Computed values

HSE06 predicts that the (001) surface of CaGa2Al (space group Pnma) (11.2 Å film) has a calculated energy gap of 0.00 eV.

PET-OMAD-S (machine-learned potential) predicts that Y2Ni3 (space group Cmce) has an average volume per atom of 16.9 A^3/atom.

rVV10 predicts that a two-dimensional structure of ordered Hf$_{0.75}$Ti$_{0.25}$Te$_2$ (space group R$\bar{3}$m) (3 layers thick) has an energy of cleavage of 0.40 J/m^2.

PBEsol predicts that the (100) surface of OsBiSe (space group P21/c) (12.0 Å film) has a specific surface energy of 1.15 J/m^2.

WC gives copper incorporated on the zinc sublattice (next to 1 Ca, 1 Pd and 12 Zn) in Ca1 Pd1 Zn11 (space group P$\bar{1}$) (sublattice concentration 1/22) a density of electronic states g(E) within roughly 0.4 eV on either side of the Fermi level of 0.331 states/eV per atom.

SevenNet-l3i5 (machine-learned potential) predicts that Cr substituting for V (site 3 of 3) in V5S8 (space group C2/m) (1 in 10) has an energy of substitution of 0.80 eV.

r2SCAN predicts that a (100)-oriented Pd1 Rb2 Se2 surface (space group Immm) (thickness t = 5.7 Å) has a nearest-neighbor distance averaged over all atoms of 2.818 angstrom, a z$_{max}$ − z$_{min}$ of the slab's atomic positions of 4.337 angstrom and a shortest interatomic distance d$_{min}$ of 2.424 angstrom.

r2SCAN predicts that a (110)-oriented C4 Hf5 N1 surface (space group I4/m) (thickness t = 10.3 Å) (remark: doubtful) has a work function Φ of 3.37 eV.

PBEsol predicts that Pt3 Ru1 (space group P4/mmm) (remark: doubtful) has a density of electronic states g(E) within roughly 0.2 eV on either side of the Fermi level of 1.141 states/eV per atom.

r2SCAN gives bismuth incorporated on the tin sublattice (site 2 of 2) in Co1 Mn2 Sn3 (space group Cmmm) (sublattice concentration 1/18) a density of electronic states g(E) within roughly 0.4 eV on either side of the Fermi level of 0.527 states/eV per atom, a spin polarization near E$_F$ of -13.12 %, a total magnetization of the cell of 49.72 μ_B and a largest local magnetic moment (spin contribution) of 3.638 μ_B.

EV93 predicts that a neutral bismuth self-interstitial in Bi2 Cs1 Mg4 Sb1 (space group P4/mmm) (supercell size: 32 atoms) has a calculated energy gap between occupied and unoccupied states of 0.000 eV.

r²SCAN+SOC predicts that germanium incorporated on the carbon sublattice (site 1 of 8) in C4 Nb1 Si3 (space group Pm) (sublattice concentration 1/16) has a density of electronic states g(E) within roughly 0.4 eV on either side of the Fermi level of 0.191 states/eV per atom.

PBEsol predicts that a (100) thin film of Ag1 Ba1 Cu1 Sb2 (~7 Å thick, indexed on the ordered crystal's axes, outermost Cu replaced by Au) has a work function Φ of 4.01 eV.

HSE06@PBE predicts that a (001)-oriented rutile HfO$_2$ surface (space group P4$_2$/mnm) (thickness t = 8.0 Å) has a calculated lowest direct bandgap of 4.821 eV. In the lab, bulk HfO2 (phase not stated) shows a smallest direct gap of 5.9 eV.

OFR2 predicts that Fe substituting for Cu in Cu3AsS4 (space group P-43m) (1 in 12) (remark: doubtful: it includes the strain energy of another functional's geometry) has an energy of substitution of -0.16 eV.

r²SCAN+SOC gives silicon incorporated on the aluminum sublattice (6-fold site) in Al7 Ba3 Mg2 (space group R$\bar{3}$m) (sublattice concentration 1/28) (remark: doubtful) an energy of substitution of 0.07 eV.

HSE12s predicts that Pb1 S1 Sn1 Te1 (space group Pmmm) (remark: doubtful: it includes the strain energy of another functional's geometry) has a formation energy referenced to the P4/mmm phases of PbSnS$_2$ and PbSnTe$_2$ of 70.92 meV atom⁻¹.

HSE06 predicts that a (100)-oriented Pd2 W1 surface (space group Immm) (thickness t = 5.5 Å) has a density of electronic states g(E) within roughly 0.2 eV on either side of the Fermi level of 0.345 states/eV per atom.

OFR2 gives molybdenum incorporated on the tantalum sublattice in Ru2 Ta1 Ti3 (space group P4/mmm) (sublattice concentration 1/4) a density of electronic states g(E) within roughly 0.4 eV on either side of the Fermi level of 0.664 states/eV per atom.

PBEsol gives cadmium incorporated on the yttrium sublattice (site 2 of 2) in Ca1 O6 Y2 Zr1 (space group R3) (sublattice concentration 1/8) an energy of substitution of 8.19 eV.

HSE06 gives niobium incorporated on the silicon sublattice in Mg2 O4 Si1 (space group Cmc2$_1$) (sublattice concentration 1/6) a calculated maximum gap around the Fermi energy of 2.822 eV, a calculated energy gap between occupied and unoccupied states of 2.822 eV and a total magnetization of the cell of 1 μ_B. In the lab, undoped Mg2 O4 Si1 (forsterite, Pnma) shows a band gap of 7.8 eV.

HISS predicts that SnGeN2 (space group Ima2) has a calculated maximum gap around the Fermi energy of 1.613 eV and a calculated energy gap between occupied and unoccupied states of 1.613 eV.

AM05 gives Ba2 Ge4 Rh5 (space group Fmmm) a density of electronic states g(E) within roughly 0.4 eV on either side of the Fermi level of 0.427 states/eV per atom.

PBEsol predicts that VNi2Ga (space group Fm-3m) has a density of electronic states g(E) within roughly 0.2 eV on either side of the Fermi level of 0.907 states/eV per atom and a mean Fermi speed of 2.303 10⁵ m/s.

r2SCAN predicts that a (110)-oriented ordered Ba$_{0.5}$Ca$_{0.5}$ surface (space group P4/nmm) (thickness t = 9.9 Å) has a work function Φ of 2.46 eV.

HSE06 predicts that a (001)-oriented Cu4 S4 Zr1 surface (space group I$\bar{4}$2m) (thickness t = 21.4 Å) has a calculated energy gap of 2.36 eV.

r2SCAN predicts that a neutral As vacancy (site 1 of 2) in La6BiAs3Te2 (space group P-1) (36-atom cell, from the pure elements) has a defect formation enthalpy ΔH$_f$ of 4.44 eV.

r²SCAN+SOC gives a neutral yttrium monovacancy (site 1 of 3) in N8 Y5 Zr3 (space group R$\bar{3}$m) (supercell size: 32 atoms) a density of electronic states g(E) within roughly 0.4 eV on either side of the Fermi level of 0.134 states/eV per atom.

SOGGA gives Al1 Bi1 O3 (space group Pcca) (remark: doubtful: it includes the strain energy of another functional's geometry) a ΔE$_f$ of -2.11 eV per atom.

PBEsol predicts that a neutral molybdenum antisite on the indium site in In2 Mo1 O8 Sn1 (space group Cmmm) (supercell size: 24 atoms, reference: pure elements) (remark: doubtful) has a defect formation enthalpy ΔH$_f$ of -0.86 eV.

MS-PBEl predicts that a (11-20) film of AlB2 (about 8 Å thick) has a density of electronic states g(E) within roughly 0.2 eV on either side of the Fermi level of 0.194 states/eV per atom.

r²SCAN+D3(BJ) gives silicon incorporated on the nitrogen sublattice (6-fold site) in wurtsalt ZnZrN$_2$ (sublattice concentration 1/18) an energy of substitution of 4.34 eV.